Computed values

Crystal  Case  Theory  Remark  Isotropic ¹⁴N hfcc [MHz]  Dipolar hyperfine coupling T of ¹⁴N (A∥ = A_iso + 2T) [MHz]  ¹⁴N nuclear quadrupole coupling constant [MHz]  Spin density integrated over the atom's Voronoi cell [electrons]
AlN (aluminium nitride)  germanium-nitrogen pair (Ge_{Al}–N_{i}), charge +1, spin 1/2, about Cs symmetry, nucleus: N with 1 N at 1.34 Å and 3 Al at 1.85 to 2.22 Å, part of the defect, 1.34 Å from the atom with the most spin  DD-PBE0 on HSE06 geometries  -  4.72  16.1  -4.81  0.261
GaN (gallium(III) nitride)  cadmium-gallium pair (Cd_{Ga}–Ga_{i}), charge +1, spin 1/2, about Cs symmetry, nucleus: N with 3 Ga at 1.90 to 1.92 Å and 1 Cd at 2.21 Å, 2.73 Å from the atom with the most spin, mean of 2 alike  PBEsol on HSE06 geometries  this charge is never the stable one  34.7  4.44  -0.64  0.096